rev-vdW-DF2 with HSE06 band edges gives Be_In in indium arsenide (InAs) (with the pure elements as reservoirs) (remark: not checked against measurements) a midgap formation energy of 0.44 eV and a favored charge state for the Fermi level at the gap center of -1 e.
HSE06 gives Al_i in rhombohedral bismuth telluride (with the pure elements as reservoirs) (remark: a lower state may be missing; not checked against measurements) a midgap formation energy of -0.10 eV, a favored charge state for the Fermi level at the gap center of 3 e, an E_f(q = +3, EF = E_VBM) of -1.35 eV and an E_f(q = +1, EF = E_VBM) of -0.31 eV.
rev-vdW-DF2 with HSE06 band edges gives As_C in 3C-silicon carbide (with the pure elements as reservoirs) (remark: not converged with the cell's size; not checked against measurements) a midgap formation energy of 2.81 eV and a favored charge state for the Fermi level at the gap center of 1 e.
r2SCAN+rVV10 with HSE06 band edges predicts that Zn_i in monoclinic arsenic triselenide (As2Se3) (C2/m) (with the pure elements as reservoirs) (remark: a lower state may be missing; not checked against measurements) has a midgap formation energy of -0.20 eV and a favored charge state for the Fermi level at the gap center of 0.00 e.